Calculated properties

[r2SCAN-D4/SMD//B3LYP-D4 with no outer waters] aqueous conversion of [WO2(C2H2O3)(OH)]⁻ (distorted square pyramidal, singlet, ligand bound by 1 alcohol O and 1 carboxyl O) to [WO2(C2H2O3)(OH)(H2O)]⁻ (octahedral, singlet, ligand bound by 1 alcohol O and 1 carboxyl O), balanced by liquid water; ligand, in any protonation state: glycolate (remark: not checked against measurements): standard Gibbs energy change at 25 °C = 14.6 kJ/mol